When the cobalt platinum silicide CoPtSi4 (space group No. 123) is calculated with HISS (remark: doubtful), the density of states within about 0.4 eV of the Fermi level is 0.200 states/eV per atom.
When the barium cadmium germanide BaCd2Ge2 (space group No. 69) is calculated with HISS, the density of states within about 0.4 eV of the Fermi level is 0.202 states/eV per atom.
When Sc2Au2CuAg (space group I4/mmm) is calculated with r2SCAN+SOC, the density of states within about 0.4 eV of the Fermi level is 0.335 states/eV per atom and the energy of mixing from ScAuAg and ScAuCu in the P4/mmm structure is 13.60 meV/atom.
When AlB2-type magnesium diboride (space group No. 191) is calculated with WC, the density of states within about 0.4 eV of the Fermi level is 0.227 states/eV per atom.
When Ti3GeTe8 (space group P2) is calculated with DFT-r2SCAN, the density of states within about 0.4 eV of the Fermi level is 0.583 states/eV per atom and the highest zone-centre vibration of the computed cell is 252.6 cm⁻¹.
We ran DFT-r2SCAN on Sc6AsPS4 (space group No. 12) and found that its density of states within about 0.4 eV of the Fermi level is 0.439 states/eV per atom.
We ran vdW-DF-cx on SrCaY2Au4Zn4 (space group C2/m) (+2.4% biaxial strain in the (001) plane) (remark: doubtful: the average over energy may be far from the value at the Fermi level itself, and can even change the other way) and found that its density of states within about 0.4 eV of the Fermi level is 0.613 states/eV per atom.
When the hafnium tantalum niobium nitride Hf2Ta3NbN6 (space group No. 187) is calculated with r2SCAN+rVV10, the density of states within about 0.4 eV of the Fermi level is 0.263 states/eV per atom.
When CuHgAl4 intermetallic (space group No. 123) is calculated with OFR2, the density of states within about 0.4 eV of the Fermi level is 0.293 states/eV per atom.
When Mn2RuAl3 intermetallic (space group No. 123) is calculated with DFT-HSE06, the density of states within about 0.4 eV of the Fermi level is 0.256 states/eV per atom, the spin polarisation near the Fermi level is -40.82 % and the largest spin moment on one atom is 3.976 μB.
We ran DFT-PBEsol on In2Al4N5P (space group No. 156) and found that its density of states within about 0.4 eV of the Fermi level is 0.057 states/eV per atom, its shear modulus (Hill average) is 57.84 GPa, its Young's modulus (Hill average) is 153.1 GPa, its elastic constant C11 is 220.1 GPa, its elastic constant C12 is 98.35 GPa and its elastic constant C13 is 99.57 GPa.
We ran AM05 on MnMoCo2 (space group P4/mmm) and found that its density of states within about 0.4 eV of the Fermi level is 0.910 states/eV per atom, its spin polarisation near the Fermi level is 1.04 % and its largest spin moment on one atom is 1.333 μB.